Within HSE06, monoclinic Sc2Cl3 (space group C2/m, No. 12) is found to have a calculated minimum vertical gap between the valence and conduction bands of 1.14 eV.
Within r2SCAN, Tl4U3O11 (space group C2/m) is found to have a bulk modulus K of 41 GPa.
Within r2SCAN, rhombohedral Be9Cu8Sc2 (space group R-3m, No. 166) is found to have a ΔE_f of -0.19 eV atom⁻¹.
orthorhombic BeNi2Re2Si (space group Cmcm, No. 63) was studied in r2SCAN, where its mean atomic volume equals 11.1 Å^3/atom.
RbIF6 (space group R-3) was studied in PBE, where its density equals 3.49 g/cm³, its formation energy ΔE_cp relative to the most competing phases equals -93 meV/atom and its crystal binding energy relative to isolated atoms equals 3.08 eV atom⁻¹.
Within r2SCAN+U, triclinic Mo3Ni2K8O16 (space group P-1, No. 2) (remark: the magnetic order is undecided) is found to have a magnetization M of 0.00 Bohr magnetons per atom.
Within r2SCAN, a L12 Tl3La(111) slab is found to have a work function of 3.50 eV.
triclinic ThIn2F6 (space group P1, No. 1) was studied in HSE06, where its magnetization M equals 0.00 Bohr magnetons per atom.
Within r2SCAN, LiFe2F6 (space group R3) is found to have a magnetization M of 0.00 Bohr magnetons per atom.
triclinic V2CaO4S (space group P-1, No. 2) was studied in r2SCAN, where its ΔE_f equals -2.54 eV atom⁻¹.
orthorhombic PdNiS2 (space group Pmmm, No. 47) was studied in PBE, where its ΔE_f equals -0.37 eV atom⁻¹.
Li5Sn (space group P6/mmm) was studied in PBE, where its density equals 2.34 g/cm³, its crystal binding energy relative to isolated atoms equals 2.16 eV atom⁻¹ and its density of states at the Fermi energy equals 0.44 per eV per atom.
Na2SrAsH (space group P4/mbm) was studied in an optimally tuned hybrid (PBE-based), where its optimally tuned short-range exact-exchange fraction equals 24.5 % and its spread of the Wannier function used for tuning equals 3.67 Å².
Hf5CuAu4 (space group P4/n) was studied in PBE, where its mean atomic volume equals 19.2 Å^3/atom.
Within r2SCAN, LuRuO4 (space group P2/c) is found to have a ΔE_f of -2.25 eV atom⁻¹.
Within PBE, TiO (space group Pm-3m) is found to have a shear modulus of 47 GPa and an elastic modulus (E) of 131 GPa.
monoclinic LuLiOF2 (space group P21/c, No. 14) was studied in PBEsol, where its ΔE_f equals -3.48 eV atom⁻¹.
Within r2SCAN+U, triclinic Ti3Fe4NiO12 (space group P-1, No. 2) (remark: the magnetic order is undecided) is found to have a largest atom-resolved magnetic moment of 3.93 Bohr magnetons, a J_s of 0.00 T and a FM stabilisation energy against the most favourable competing order of -74 meV per magnetic atom.
Within HSE06, on r2SCAN+rVV10's cells, Cs2PdICl5 (space group I4mm) is found to have a dE_g/dP (HSE06) of -277.1 meV per GPa.
Within r2SCAN, triclinic FeLi4O5 (space group P-1, No. 2) is found to have a largest atom-resolved magnetic moment of 2.23 Bohr magnetons, a J_s of 0.00 T and a FM stabilisation energy against the most favourable competing order of -29 meV per magnetic atom.
Within r2SCAN+U, rhombohedral RhCoCl6 (space group R3, No. 146) is found to have a ΔE_f of -0.81 eV atom⁻¹.
Ra2AcSbO6 (space group R-3) was studied in HSE06, where its calculated minimum vertical gap between the valence and conduction bands equals 5.16 eV.
Within optB86b-vdW, tetragonal InYBr4 (space group I41/a, No. 88) is found to have a magnetization M of 0.00 Bohr magnetons per atom.
monoclinic TiAg2F7 (space group P21, No. 4) (element: Ag) was studied in PBEsol+U+V, where its mean Hubbard parameter U from linear-response calculations equals 7.24 eV, its metal–ligand Hubbard ⟨V⟩ (LR) equals 1.18 eV and its fraction of d character at the top of the valence band in PBEsol+U+V equals 84 %.